| compound | space group | theory | result |
|---|---|---|---|
| rhombohedral Cs3(B12H12)I | R-3m | DFT-r2SCAN | Bader volume averaged over Cs sites 39.0 Å3; Bader volume averaged over B sites 6.8 Å3; Bader volume averaged over H sites 11.9 Å3; Bader volume averaged over I sites 53.3 Å3 |
| hexagonal ZrNi3Ga2 | P63/mmc | DFT-r2SCAN | principal EFG component Vzz at the Zr site -5.24 ×10²¹ V/m²; EFG asymmetry (Zr) 0.00; magnitude of e²qQ/h at the Zr site 22.3 MHz; highest nuclear quadrupole resonance frequency of zirconium 6.68 MHz; principal EFG component Vzz at the Ga site 4.73 ×10²¹ V/m²; EFG asymmetry (Ga) 0.00 |